Compound	Symmetry	Functional	Remark	E_f [eV per atom]
C20H10N4O2	No. 2	rVV10	-	-0.12
Ba4Zr4O11	Amm2	revTPSS	doubtful: it includes the strain energy of another functional's geometry	-3.19